Calculated properties

Sb₂AsTe (space group P-3m1); Meep, on r2SCAN+rVV10; wire-grid polarization extinction ratio (PER) at 248 nm: 16.7 dB; wire grid polariser transmission at 248 nm: 43 %
SnAg₃ (space group I4/mmm), gap: HSE06, wavelength: 248, period: 100, width: 30, height: 150; Meep, on r2SCAN; wire-grid polarization extinction ratio (PER) at 248 nm: 14.6 dB; wire grid polariser transmission at 248 nm: 39 %